Computed values

HSE06 hybrid DFT predicts that Cd5SSeTe3 in R3m, No. 160 (R3m ordered phase, 29% dissimilar pairs) (remark: doubtful: it includes the strain energy of another functional's geometry) has an energy relative to the R3m order with 14% unlike pairs of 1.197 meV/atom.
HSE06 hybrid DFT predicts that AlGa2B2P5 in R3m, No. 160 (R3m ordered phase, 36% dissimilar pairs) (remark: doubtful: it includes the strain energy of another functional's geometry) has an energy relative to the R3m order with 14% unlike pairs of 5.263 meV/atom.